DFT results

Formula	Space group	Theory	Remark	Mixing energy relative to Ag2CuAl4 and Ni2CuAl4 in the R3m structure [meV per atom]
NiAg3Cu2Al8	Pm, monoclinic	r2SCAN	doubtful: it includes the strain energy of another functional's geometry	13.85